DFT results

crystal	symmetry	theory	mass per unit volume [g/cc]	energy relative to the most stable decomposition products [meV atom⁻¹]	cohesive energy per atom [eV atom⁻¹]
ordered In0.25Al0.75As	P-43m	r2SCAN meta-GGA	4.26	11	3.64